compound, space group, functional, result
tetragonal Bi2Ca2CsK, "P4mm, #99", r2SCAN+rVV10 shifted to the HSE06 gap, refractive index n (λ → ∞) 2.62; optical dielectric constant 6.88; real refractive index (589 nm) 3.32; long-wavelength Δn 0.024; optical birefringence at 589 nm 0.172; direct absorption onset at α = 1 μm⁻¹ 1.73 eV
trigonal Br6CsLiSn, "P312, #149", r2SCAN+rVV10 shifted to the HSE06 gap, refractive index n (λ → ∞) 1.79; optical dielectric constant 3.22; real refractive index (589 nm) 1.85; long-wavelength Δn 0.019; optical birefringence at 589 nm 0.035; Abbe number Vd 16
monoclinic Br6CuIrK, "C2, #5", r2SCAN+rVV10 shifted to the HSE06 gap, refractive index n (λ → ∞) 2.17; optical dielectric constant 4.71; real refractive index (589 nm) 2.01; long-wavelength Δn 0.267; optical birefringence at 589 nm 0.243; direct absorption onset at α = 1 μm⁻¹ 1.48 eV
trigonal Cl9Mg2PuRb3, "P-3m1, #164", r2SCAN+rVV10 shifted to the HSE06 gap, refractive index n (λ → ∞) 1.75; optical dielectric constant 3.05; real refractive index (589 nm) 1.92; long-wavelength Δn 0.006; optical birefringence at 589 nm 0.082; direct absorption onset at α = 1 μm⁻¹ 1.76 eV
trigonal Cl6NaNpTl, "P-31c, #163", r2SCAN+rVV10 shifted to the HSE06 gap, refractive index n (λ → ∞) 1.78; optical dielectric constant 3.15; real refractive index (589 nm) 1.82; long-wavelength Δn 0.004; optical birefringence at 589 nm 0.003; Abbe number Vd 22
monoclinic C10H8Br2CuN2, "C2/c, #15", r2SCAN+rVV10 shifted to the HSE06 gap, refractive index n (λ → ∞) 1.90; optical dielectric constant 3.63; real refractive index (589 nm) 1.97; long-wavelength Δn 0.456; optical birefringence at 589 nm 0.521; Abbe number Vd 16
NaIn2SbO6, R3, r2SCAN shifted to the HSE06 gap, refractive index n (λ → ∞) 1.90; optical dielectric constant 3.61; real refractive index (589 nm) 1.94; long-wavelength Δn 0.026; optical birefringence at 589 nm 0.026; Abbe number Vd 28
cubic BFrH4, "F-43m, #216", r2SCAN shifted to the HSE06 gap, refractive index n (λ → ∞) 1.55; optical dielectric constant 2.39; real refractive index (589 nm) 1.56; Abbe number Vd 50; direct absorption onset at α = 1 μm⁻¹ 6.88 eV; calculated optical absorption onset relative to Eg 0.09 eV
Cs4CuAuAs2, C2/m, r2SCAN+rVV10 shifted to the HSE06 gap, refractive index n (λ → ∞) 2.60; optical dielectric constant 6.77; real refractive index (589 nm) 3.16; long-wavelength Δn 0.466; optical birefringence at 589 nm 1.074; direct absorption onset at α = 1 μm⁻¹ 1.72 eV
rhombohedral O4ThU, "R-3m, #166", r2SCAN+U shifted to the HSE06 gap, refractive index n (λ → ∞) 2.13; optical dielectric constant 4.55; real refractive index (589 nm) 2.20; long-wavelength Δn 0.044; optical birefringence at 589 nm 0.068; direct absorption onset at α = 1 μm⁻¹ 2.60 eV
β-copper(II) hypophosphite, -, r2SCAN+rVV10 shifted to the HSE06 gap, refractive index n (λ → ∞) 1.69; optical dielectric constant 2.86; real refractive index (589 nm) 1.71; long-wavelength Δn 0.012; optical birefringence at 589 nm 0.020; Abbe number Vd 42
TlFeS2, C2/m, r2SCAN shifted to the HSE06 gap, refractive index n (λ → ∞) 2.67; optical dielectric constant 7.10; real refractive index (589 nm) 3.02; long-wavelength Δn 0.235; optical birefringence at 589 nm 0.337; direct absorption onset at α = 1 μm⁻¹ 2.48 eV
monoclinic C13H13NO3, "P2_1, #4", r2SCAN+rVV10 shifted to the HSE06 gap, refractive index n (λ → ∞) 1.73; optical dielectric constant 2.98; real refractive index (589 nm) 1.76; long-wavelength Δn 0.231; optical birefringence at 589 nm 0.257; Abbe number Vd 27
NaClF6, C2/m, r2SCAN+rVV10 shifted to the HSE06 gap, refractive index n (λ → ∞) 1.85; optical dielectric constant 3.41; real refractive index (589 nm) 1.93; long-wavelength Δn 0.079; optical birefringence at 589 nm 0.098; Abbe number Vd 14
C7H16AgN3O4, P-1, r2SCAN+rVV10 shifted to the HSE06 gap, refractive index n (λ → ∞) 1.68; optical dielectric constant 2.82; real refractive index (589 nm) 1.70; long-wavelength Δn 0.096; optical birefringence at 589 nm 0.103; Abbe number Vd 49
trigonal Au3RbS2, "P-3m1, #164", r2SCAN shifted to the HSE06 gap + spin-orbit coupling, refractive index n (λ → ∞) 2.54; optical dielectric constant 6.47; real refractive index (589 nm) 2.85; long-wavelength Δn 0.287; optical birefringence at 589 nm 0.490; direct absorption onset at α = 1 μm⁻¹ 2.44 eV